Simulation summary

| crystal | space group | functional | result |
|---|---|---|---|
| YThFe4Ge4 | P4/mmm | linear response in PBEsol | electron-phonon coupling λ 0.26 |
| SiF4 (silicon(IV) fluoride) | I-43m | r2SCAN+D4 | lattice energy 40.1 kJ/mol; lattice energy without the dispersion term 22.7 kJ/mol |